DFT results

formula & space group & method & remark & highest phonon wavenumber at q = 0 (without LO–TO splitting) [cm-1] \\
\hline
tetragonal KAg2VO4 & I-42m & GGA-PBEsol & without LO-TO splitting & 763 \\
monoclinic RhPt8Pd2 & C2/m & PET-OMAD-S (machine-learned potential) & without LO-TO splitting & 203 \\
Ti3B3N & Cmcm & GGA-PBEsol & without LO-TO splitting & 893 \\
Ca2Al3 & Fdd2 & PET-MAD-S 1.6 (machine-learned potential) & without LO-TO splitting & 357 \\
monoclinic InSbS & C2/m & rVV10 & without LO-TO splitting & 254 \\
rhombohedral Ag2CrBr6 & R-3 & optB88-vdW & without LO-TO splitting & 238 \\
tetragonal In2AlPAs2 & I-4m2 & GGA-PBEsol & without LO-TO splitting & 354 \\
tetragonal ZrCo4Ge6 & I-42m & SevenNet-l3i5 (machine-learned potential) & without LO-TO splitting & 298 \\
monoclinic GeSbSe & C2/m & MACE-MPA-0+D3(BJ) (machine-learned potential) & without LO-TO splitting & 247 \\
monoclinic Ag2HgSiS3Te & Cm & PET-MAD-S 1.6 (machine-learned potential) & without LO-TO splitting & 487 \\
CoNiCu4 & P3m1 & GGA-PBEsol & without LO-TO splitting & 293 \\
monoclinic Ta3Nb2W5 & P2/m & GGA-PBEsol & without LO-TO splitting & 246 \\
hexagonal Mn4AlSnC2 & P-6m2 & r²SCAN & not the ground state; doubtful; without LO-TO splitting & 577 \\
rhombohedral KLaSSe & R3m & PET-MAD-S 1.6 (machine-learned potential) & without LO-TO splitting & 213 \\
rhombohedral Ta2W5 & R-3m & MACE-MPA-0 (machine-learned potential) & without LO-TO splitting & 188 \\
trigonal Ti3IrCo2 & P-3m1 & r²SCAN & without LO-TO splitting & 286 \\
Sc5GeTe4 & I4/m & GGA-PBEsol & without LO-TO splitting & 254 \\
rhombohedral CaZrO3 & R3c & MACE-MPA-0+D3(BJ) (machine-learned potential) & without LO-TO splitting & 735 \\
tetragonal AuInTe2 & I-42m & GGA-PBEsol & without LO-TO splitting & 193 \\
Ni8SnAs2 & P-1 & GGA-PBEsol & without LO-TO splitting & 332 \\
monoclinic TaW2Mo8 & C2/m & GGA-PBEsol & without LO-TO splitting & 261 \\
trigonal Pb2CdSe2Te & P-3m1 & MACE-MPA-0 (machine-learned potential) & without LO-TO splitting & 159 \\
MgLaRu & P-62m & GGA-PBEsol & without LO-TO splitting & 310 \\
Nb5Al & Cmmm & PET-MAD-S 1.6 (machine-learned potential) & without LO-TO splitting & 324 \\
Mg3BN3 & P63/m & GGA-PBEsol & without LO-TO splitting & 1010 \\
monoclinic MgHg2Te3 & Cc & GGA-PBEsol & without LO-TO splitting & 250 \\
TiPdSi & P-62m & GGA-PBEsol & without LO-TO splitting & 376 \\
Sr2GdO4 & Pbam & MACE-MPA-0 (machine-learned potential) & without LO-TO splitting & 441 \\
TiNbSb & I4mm & PET-MAD-S 1.6 (machine-learned potential) & without LO-TO splitting & 248 \\
orthorhombic Mg2LaY2 & Cmcm & GGA-PBEsol & without LO-TO splitting & 220 \\
hexagonal La6InSn2 & P-62m & GGA-PBEsol & without LO-TO splitting & 146 \\
monoclinic Pd2AuCu2 & C2/m & EAM (force field) & without LO-TO splitting & 199 \\